Computed values

[DFT-r2SCAN] LiAuGa (P-6m2): bulk elastic modulus = 73 GPa
[r²SCAN+rVV10] CaTm2Te4 (P2/m): bulk elastic modulus = 38 GPa
[r²SCAN+rVV10] Mg4Te3Se (Pmn21): bulk elastic modulus = 41 GPa
[DFT-PBEsol] BeHf6Sb2 (No. 189): bulk elastic modulus = 129 GPa
[r²SCAN+D4] joséite-B (Bi4Te2S): bulk elastic modulus = 31 GPa
[r²SCAN+rVV10] Ir3Ni (No. 139): bulk elastic modulus = 341 GPa
[DFT-r2SCAN] Na3Mn2SbO6 (C2/m): bulk elastic modulus = 102 GPa
[DFT-r2SCAN] Sc5Se2 (No. 15): bulk elastic modulus = 69 GPa